Compound; Space group; Case; Method; Remark; Formation energy [eV/atom]
Ba5Co5O14; P-3m1; -; r2SCAN+rVV10; -; -2.14
NbGeTe4; No. 36; two-dimensional structure, 1 layer; HSE06+D3(BJ); doubtful: it includes the strain energy of another functional's geometry; -0.11
Y3Ni2Si2 (yttrium nickel silicide); No. 71; -; MACE-MPA-0 (machine-learned potential); -; -0.71
CdGa2SnO6; C2/c; -; r2SCAN; -; -1.80
Co-Pt-Cu compound CoPt3Cu3; No. 160; -; LDA; doubtful: it includes the strain energy of another functional's geometry; 0.09
Zr-Nb-Pt compound Zr5NbPt2; No. 115; -; r2SCAN-L; -; -0.52
Ti-Nb-Ni compound Ti2Nb4Ni9; No. 8; -; HSE06; -; -0.12
LaY2Cu; P4/mmm; -; vdW-DF-C09; doubtful: it includes the strain energy of another functional's geometry; -0.04
Ba2Bi2S5 (barium bismuth sulfide); No. 12; -; r2SCAN+SOC; doubtful: it includes the strain energy of another functional's geometry; -1.23
Mn-Fe-Al compound MnFeAl4; No. 123; -; HSE06; doubtful: it includes the strain energy of another functional's geometry; 0.05
K2NaUCl6; Fm-3m; -; OFR2; -; -1.92
Ni2YB2C; No. 139; -; r2SCAN; -; -0.59
Ca-Zn compound Ca3Zn; No. 62; -; HSE06; doubtful: it includes the strain energy of another functional's geometry; -0.10
Cu2Ba4HgZnO8; No. 139; -; revTPSS; doubtful: it includes the strain energy of another functional's geometry; -1.71
Au-Cu-Zn compound AuCu2Zn; No. 139; -; r2SCAN; -; -0.12
BaMn2C2 (barium manganese carbide); No. 139; -; optPBE-vdW; doubtful: it includes the strain energy of another functional's geometry; -0.16
Pt-Cu-Sn compound Pt4CuSn; No. 12; -; HSE06; doubtful: it includes the strain energy of another functional's geometry; -0.34
AlNbCN; P3m1; -; LDA; doubtful: it includes the strain energy of another functional's geometry; -0.67
ZrNb2Ti3Ge2Si; Amm2; -; PET-MAD-S 1.6 (machine-learned potential); -; -0.73
Ta-Nb-W compound TaNb2W8; No. 12; -; r2SCAN; -; -0.06
InAuAs2; C2/m; -; rMS-RPBEl; doubtful: it includes the strain energy of another functional's geometry; -0.15
IrB (iridium boride); No. 63; -; HSE06; doubtful: it includes the strain energy of another functional's geometry; -0.33
Mn-Al-Cd compound Mn2Al5Cd7; No. 5; -; r2SCAN; -; 0.11
Hf-W compound Hf5W; No. 65; -; LDA; -; 0.07